First-principles data

formula	symmetry	system	functional	adsorption energy of OH by HSE06 [eV]
(100) orthorhombic Cr2WMo2O12 surface	Pbcn	slab: large	the study of adsorption in HSE06 (starting from r2SCAN's structures)	1.30